formula  case  method  remark  result
cleavage of the CFBrI–F bond in gas-phase CF₂BrI  -  PBE0-D3(BJ)//ωB97X-D3(BJ)  not checked against measurements  BDE at 0 K 4.63 eV
thermal ALD of Mo on Mo(110) from MoCl4, then CH3CH2I, then H2  doses: 10 Pa for 2 s then 100 Pa for 10 s then 100 Pa for 10 s, with 5 s purges  a mean-field microkinetic model on r²SCAN+rVV10//rev-vdW-DF2 (worse than guessing on published processes)  this model missed its lab check; no growth of Mo; that may be false, as this functional puts deposition too far uphill  net Mo GPC at 100 °C 0.00 atoms/nm²; net Mo GPC at 200 °C 0.00 atoms/nm²; net Mo GPC at 300 °C 0.00 atoms/nm²
diffusion of the Si vacancy along the coincidence interface of tetragonal MoSi2(110) with N-terminated wurtzite AlN(000-1)  matched at 4:9 surface cells, rotated by 0.1°, AlN strained by -2.8% and -3.1%  r2SCAN meta-GGA  this method missed its lab check; an idealized interface  barrier height for diffusive migration along [1̄11] 1.20 eV; activation energy for in-plane migration normal to [1̄11] 1.61 eV; excess migration barrier over bulk for the easiest direction 0.62 eV; migration barrier in the easiest direction minus the bulk's, plus the segregation energy -0.89 eV
baddeleyite-type HfO₂  vanadium atom occupying a Hf lattice site, in its lowest form at each charge  r2SCAN meta-GGA  the supercell may bias an open shell's anisotropy; not checked against measurements  minimum principal component of the elastic dipole tensor, charge state -1, Fermi level at the valence band maximum (positive for expansion) -6.9 eV; elastic dipole P_mid (intermediate eigenvalue, positive for outward expansion of the crystal), charge -1, EF = VBM -4.9 eV; most positive principal value of the elastic dipole tensor for charge state -1, Fermi level pinned at the VBM (positive for an expansive defect) -0.3 eV
gas-phase reaction ScEt3 → ScHEt2 + C2H4  -  transition-state theory on ωB97M(2)//PBE0-D3(BJ)  not checked against measurements; the saddle lies below the separated products  common logarithm of the unimolecular rate coefficient in the high-pressure limit (s⁻¹), 200 °C 3.3; common logarithm of the unimolecular rate coefficient in the high-pressure limit (s⁻¹), 300 °C 4.9; common logarithm of the unimolecular rate coefficient in the high-pressure limit (s⁻¹), 400 °C 6.1
the reaction CH3CH2CH2CH2* → CH3CH2CH2CH* + H* on Si-terminated Mo3Si(110)  -  r²SCAN+rVV10//rev-vdW-DF2  not checked against measurements  ΔE of reaction with adsorbates at infinite separation 0.79 eV
pair of neutral Ni and Cs atoms in vacuum  lowest electronic state found, head-on collision, by centre-of-mass energy  scalar-relativistic Hartree-Fock  not checked against measurements  distance of closest approach r0 at E = 10 eV 1.750 angstrom; distance of closest approach r0 at E = 30 eV 1.394 angstrom; distance of closest approach r0 at E = 100 eV 1.103 angstrom; distance of closest approach r0 at E = 300 eV 0.874 angstrom; distance of closest approach r0 at E = 1000 eV 0.636 angstrom; distance of closest approach r0 at E = 3000 eV 0.4556 angstrom
one extra H2O molecule (intact or dissociated into two OH groups) in amorphous In-Ga-Zn-O (In:Ga:Zn = 5:1:6)  at a site beside a void where it rests at charge 0 as a whole molecule, with O bonded to Zn at 2.05 Å, Zn at 2.29 Å  r2SCAN meta-GGA  a learned potential made the glass; not checked against measurements, and a related check on crystals missed; one site in one model  ΔE(molecule → 2 OH) 0.04 eV